We ran DFT-HSE06 on Ni7Zn3 (C2/m, #12) (spin-restricted) and found that its average DOS within approximately ±0.4 eV of the Fermi level is 0.645 states/eV per atom. When Mn3Pb3Se5Te (P3m1, #156) is calculated with DFT-r2SCAN, the density is 7.122 g cm⁻³, the average distance from each atom to its closest neighbor is 2.877 angstrom, the lattice parameter a is 4.124 angstrom, the unit-cell edge length c is 20.72 angstrom and the average nearest-neighbor distance at the 6-coordinate Mn site is 2.810 angstrom. When Pb6S5Se (C2/m, #12) (+0.8% uniaxial strain parallel to [100]) is calculated with DFT-HSE06, the theoretical band gap is 0.81 eV. We ran RS-DDH on LuScCu2O2Se2 (P4mm, #99) (-3% uniaxial strain parallel to [110]) and found that its theoretical lowest direct band-gap energy E_dir is 2.121 eV and its median optical transition energy is 6.095 eV. When CrRuP (Pnma, #62) (+2.4% biaxial strain in (001), no Poisson relaxation) is calculated with DFT-r2SCAN, the average distance from each atom to its closest neighbor is 2.401 angstrom, the minimum first-shell distance around Cr is 2.568 angstrom and the maximum first-shell bond length around chromium is 3.339 angstrom. We ran DFT-PBEsol on MnAuLi (I4mm, #107) (magnetic configuration: parallel) and found that its magnetic moment is 1.35 Bohr magnetons per atom. We ran PET-MAD-S 1.6 (machine-learned potential) on BAl2P2As (P3m1, #156) and found that its E_form is -0.38 eV/atom. When CaSn2S3 (P-3m1, #164) is calculated with DFT-HSE06, the onset energy of strong light absorption (abs. coeff. 10/μm) is 2.374 eV, the reflectance (589 nm) is 33.45 %, the 589 nm refractive index is 3.733, the 589 nm extinction coefficient is 0.193, the 193 nm refractive index is 1.186 and the 193 nm extinction coefficient is 2.151. When Mg6SnAl (P4/mmm) (on the lattice of Mg6GaAl) is calculated with HSEsol, the theoretical band gap is 0.00 eV. When CdI2-type PdTe2 (under +1.5% shear between [0001] and [1-100]) is calculated with DFT-r2SCAN, the average DOS within approximately ±0.2 eV of the Fermi level is 0.466 states/eV per atom, the average vF is 6.254 10⁵ m/s, the strain energy is 0.276 meV atom⁻¹ and the shear stress is 0.164 GPa. We ran vdW-DF-C09 on PbZnTe2 (P4/mmm) and found that its average DOS within approximately ±0.2 eV of the Fermi level is 0.364 states/eV per atom. When MoReS4 (P-6m2, #187) (at a pressure of 1 GPa) is calculated with SCAN, the magnetic moment is 0.12 Bohr magnetons per atom. We ran DFT-r2SCAN on CdYCu4 (F-43m, #216) and found that its Poisson's ratio (Hill) is 0.300, its longitudinal wave velocity of the polycrystalline aggregate is 4.703 km s⁻¹, its vt (polycrystal) is 2.512 km s⁻¹ and its θD from the mean sound velocity is 336.4 K. We ran mBJ on alpha-CF4 (C2/c) and found that its theoretical lowest direct band-gap energy E_dir is 15.59 eV. When rhombohedral BaBiO3 (R-3, #148) (under +1.2% shear between [0001] and [11-20]) is calculated with DFT-HSE06 (remark: doubtful: the cells may differ in a second way, such as a distortion that only some of them made, so their differences needn't come from the stated change), the theoretical band gap is 0.87 eV. We ran DFT-PBEsol on In2Au4SbBi (Fmmm, #69) and found that its average DOS within approximately ±0.4 eV of the Fermi level is 0.382 states/eV per atom.